With r2SCAN+rVV10, we obtain for HfO₂:Sc,Nb (3.12 and 3.12 cat%, respectively) in the monoclinic P21/c phase (0 GPa, Hf₃₀ScNbO₆₄ quasirandom supercell, single configuration) an effective coordination number of O of 3.4 and a mean bond length of O of 2.123 Å.
With r2SCAN+rVV10, we obtain for 6.25 cat.% Al + 3.12 cat.% Si co-doped tetragonal HfO₂ (P42/nmc) with compensating O vacancies on 1.56% of O sites (0 GPa, Hf₂₉Al₂SiO₆₃ quasirandom supercell, single configuration) (remark: the tetragonal cell is distorted, and is tetragonal only on average) an effective coordination number of O of 3.1 and a mean bond length of O of 2.076 Å.
Calculations on tetragonal (P42/nmc) Hf₀.₇₅Zr₀.₂₅O₂:La with La at a cation-site fraction of 12.5% and compensating V_O at an O-site fraction of 3.12% (0 GPa, Hf₂₁Zr₇La₄O₆₂ quasirandom supercell, single configuration) with r2SCAN+rVV10 (remark: the tetragonal cell is distorted, and is tetragonal only on average; nearer to cubic than to tetragonal) yield an effective coordination number of O of 3.3 and a mean bond length of O of 2.159 Å.
Calculations on (Ba, Ta)-codoped t-ZrO₂ (P42/nmc) with dopants on 3.12% and 6.25% of cation sites, respectively (0 GPa, Zr₂₉Ta₂BaO₆₄ quasirandom supercell, single configuration) with r2SCAN+rVV10 yield an effective coordination number of O of 3.1 and a mean bond length of O of 2.135 Å.
Calculations on polar orthorhombic Hf₀.₅Zr₀.₅O₂ (space group 29) with cation-site Y at 6.25% and compensating O vacancies on 1.56% of the O sublattice ((111) film, 0% biaxial strain, one Hf₁₅Zr₁₅Y₂O₆₃ SQS) with r2SCAN+rVV10 yield an effective coordination number of O of 3.4 and a mean bond length of O of 2.140 Å.
With r2SCAN+rVV10, we obtain for Hf₀.₅Zr₀.₅O₂:Dy (18.8 cat%) in the monoclinic P21/c phase with compensating V_O on 4.69% of sites (0 GPa, Hf₁₃Zr₁₃Dy₆O₆₁ quasirandom supercell, single configuration) an effective coordination number of O of 3.3 and a mean bond length of O of 2.145 Å.
With r2SCAN+rVV10, we obtain for tetragonal (P42/nmc) HfO2 with Gd on 3.12% of the cation sites and Nb on 3.12% of the cation sites (stress-free, one quasi-random Hf30GdNbO64 cell) an effective coordination number of O of 3.2 and a mean bond length of O of 2.133 Å.
Calculations on HfO₂:Y,Nb (6.25 and 6.25 cat%, respectively) in the monoclinic P21/c phase (in-plane cell vectors of the polar phase's (001) plane scaled by +2% biaxial strain, own orientation of lowest energy, one special quasi-random Hf₂₈Y₂Nb₂O₆₄ cell) with r2SCAN+rVV10 yield an effective coordination number of O of 3.4 and a mean bond length of O of 2.125 Å.
Calculations on tetragonal (P42/nmc) Hf₀.₅Zr₀.₅O₂:Ga with Ga at a cation-site fraction of 6.25% and compensating V_O at an O-site fraction of 1.56% (0 GPa, Hf₁₅Zr₁₅Ga₂O₆₃ quasirandom supercell, single configuration) with r2SCAN+rVV10 yield an effective coordination number of O of 3.2 and a mean bond length of O of 2.120 Å.
With r2SCAN+rVV10, we obtain for HfO₂:Al,P (6.25 and 6.25 cat%, respectively) in the monoclinic P21/c phase (0 GPa, Hf₂₈Al₂P₂O₆₄ quasirandom supercell, single configuration) an effective coordination number of O of 3.0 and a mean bond length of O of 2.028 Å.
Calculations on antipolar orthorhombic (Pbca) HfO2 with La on 3.12% of the cation sites and Ta on 3.12% of the cation sites (stress-free, one quasi-random Hf30LaTaO64 cell) with r2SCAN+rVV10 yield an effective coordination number of O of 3.4 and a mean bond length of O of 2.132 Å.
Calculations on polar orthorhombic (Pca21) Hf0.5Zr0.5O2 with Y on 6.25% of the cation sites and F on 3.12% of the anion sites (stress-free, one quasi-random Hf15Zr15Y2O62F2 cell) with r2SCAN+rVV10 yield an effective coordination number of O of 3.4, a mean bond length of O of 2.142 Å, an effective coordination number of F of 3.0 and a mean bond length of F of 2.212 Å.
Calculations on polar orthorhombic Hf₀.₅Zr₀.₅O₂ (space group 29) with cation-site Mg at 3.12% and compensating O vacancies on 1.56% of the O sublattice ((111) film, -1% biaxial strain, one Zr₁₆Hf₁₅MgO₆₃ SQS) with r2SCAN+rVV10 yield an effective coordination number of O of 3.4 and a mean bond length of O of 2.128 Å.
Calculations on Hf₀.₅Zr₀.₅O₂:La (6.25 cat%) in the monoclinic P21/c phase with compensating V_O on 1.56% of sites (in-plane cell vectors of the polar phase's (001) plane scaled by +1% biaxial strain, own orientation of lowest energy, one special quasi-random Hf₁₅Zr₁₅La₂O₆₃ cell) with r2SCAN+rVV10 yield an effective coordination number of O of 3.4 and a mean bond length of O of 2.147 Å.
With r2SCAN+rVV10, we obtain for Hf₀.₅Zr₀.₅O₂:Ge (6.25 cat%) in the monoclinic P21/c phase (in-plane cell vectors of the polar phase's (111) plane scaled by +3% biaxial strain, own orientation of lowest energy, one special quasi-random Hf₁₅Zr₁₅Ge₂O₆₄ cell) an effective coordination number of O of 3.3 and a mean bond length of O of 2.115 Å.
Calculations on tetragonal (P42/nmc) Hf0.5Zr0.5O2 with Ba on 3.12% of the cation sites and compensating vacancies on 1.56% of the O sites (clamped to the polar phase's (111) plane at +2% biaxial strain, in its own lowest orientation, one quasi-random Zr16Hf15BaO63 cell) with r2SCAN+rVV10 (remark: the tetragonal cell is distorted, and is tetragonal only on average) yield an effective coordination number of O of 3.3 and a mean bond length of O of 2.145 Å.